Calculated properties

Calculations on CaSn₂S₅ (Pmmn, orthorhombic) with HSE06+D3(BJ) (remark: doubtful: it includes the strain energy of another functional's geometry) yield a formation energy of -0.97 eV/atom. Calculations on substitutional Fe on the In site in In₂BP₃ (I4̄m2, tetragonal) (1 in 10) with DFT-PBEsol (remark: doubtful) yield a net spin moment of the cell of 1 μB. With DFT-HSE06, we obtain for MgAg2SiS4 (Fmm2) (remark: doubtful: a label or description may not fit the structure that was computed) a lattice constant a of 7.736 Å and a lattice constant b of 7.741 Å. Calculations on Y2FeRu3As2P2 (C2) with DFT-PBEsol yield a density of states within about 0.4 eV of the Fermi level of 0.453 states/eV per atom and an energy of mixing from YRu2AsP and YFe2AsP in the I4mm structure of 16.65 meV/atom. With DFT-r2SCAN, we obtain for a neutral Pd antisite on the Au site in PtPd₃Au₂ (P4/mmm, tetragonal) (24-atom cell) a mean outward shift of the defect site's first shell of neighbours of -0.012 Å and a largest shift of a host atom of 0.022 Å. Calculations on a neutral H interstitial in Co9B2Ge4 (I-42m) (30-atom cell) with r²SCAN+rVV10 yield a density of states within about 0.4 eV of the Fermi level of 0.481 states/eV per atom, a spin polarisation near the Fermi level of -24.58 %, a net spin moment of the cell of 13.93 μB and a largest spin moment on one atom of 0.992 μB. With LMBJ, we obtain for a neutral Se vacancy (site 2 of 3) in HgZn5S3Se3 (Pmm2) (24-atom cell) a calculated widest gap near the Fermi level of 1.503 eV and a calculated gap between filled and empty levels of 1.503 eV. Calculations on SrTiN₂ (1 0 0) (P4/nmm, tetragonal) (9.6 Å film) with HSE12+SOC yield an electron affinity of 1.25 eV.